α-cristobalite SiO₂(101) at a single-silanol coverage of 4.9 groups/nm², etch step (*O)3SiCl + Cl2(g) → (*O)2SiCl2 + *OCl (Cl2 breaking the Si-O back bond), 1.63 nm² supercell
functional: HSE06-D3(BJ)//r²SCAN+rVV10
calculated initial thin-slab band gap including surface states: 7.70 eV
E_HOMO − E_vac of the slab before reaction: -9.13 eV
energy of the lowest unoccupied state of the initial slab, referenced to vacuum: -1.43 eV
calculated thin-slab bandgap (transition state, surface states included): 5.09 eV
calculated thin-slab band gap including surface states with the products adsorbed: 5.42 eV

individual Sb atom on a free-standing 1H-MoSe₂ membrane with a defect cut from its upper face by removing one Mo and three Se atoms bonded to it
functional: rev-vdW-DF2 on r²SCAN+rVV10 geometries
remark: not checked against measurements; leaving the opening costs more
through-sheet diffusion barrier from above, starting at the landing site: 0.96 eV
energy barrier for penetration through the sheet from below, measured from the landing site: 0.85 eV

F on O's site in amorphous In-Ga-Zn oxide (In:Ga:Zn = 1:2:1), at an O site originally bonded to Ga at 1.83 Å, Zn at 1.91 Å, Ga at 1.97 Å, Fermi level at the conduction band minimum, against ½F2 and ½O2
functional: hybrid DFT (HSE06)
remark: a learned potential made the glass; not checked against measurements; one site in one model; may include the glass's own relaxation
charged-state formation energy (q = +1): -0.47 eV

the gas-phase dissociative ionization e⁻ + LaI2 → LaI + I⁺ + 2 e⁻
functional: PBE0-D3(BJ)//ωB97X-D3(BJ)
remark: not checked against measurements; includes a large, rough spin-orbit shift; a ground state's spin is unsure
reaction threshold energy from thermochemistry at 0 K: 14.18 eV

decomposition step of surface-bound cyclic C(CHC)CCHCHCH to cyclic C(CHC)CCCHCH plus adsorbed H on Ir(111)
functional: optB88-vdW//rev-vdW-DF2
remark: the same calculation in rev-vdW-DF2 missed its lab check
activation energy from the adsorbed reactant: 1.01 eV

amorphous HfO2 with 6.7 OH per nm², reaction MoO2Cl2 → MoO2Cl* + Cl* at a full inhibitor layer of acetylacetone (enol) (bound by Hacac + OH* → C5H7O2* + H2O; 3.3 per nm²), less one molecule per cell,, 1.19 nm² cell
functional: HSE06-D3(BJ)//r²SCAN+rVV10
remark: not checked against measurements; from a constrained structure, not a true saddle; one patch of a glass that a learned potential made; the top may be a constrained point on the way into the layer
transition-state energy relative to the separated reactants: -0.02 eV
TS energy on the inhibited surface relative to that on the uninhibited surface, each at its best site: 1.82 eV

a-GaZnO (Ga:Zn = 1:1), O atom (bonded to 2 Ga and 1 Zn at 1.83 to 1.98 Å), defect-free, melt-quenched sample 2
functional: DFT (r2SCAN)
remark: such values missed their lab check; a learned potential made the glass
¹⁷O quadrupole coupling constant (C_Q): 3.93 MHz
electric field gradient asymmetry parameter: 0.52

SiH₃I* dissociation to SiH₃* + I* at the (111) surface of copper
functional: r²SCAN+rVV10//rev-vdW-DF2
remark: the same calculation in rev-vdW-DF2 missed its lab check
activation energy from the adsorbed reactant: 0.04 eV
transition-state energy referenced to the vapour-phase reactant: -1.07 eV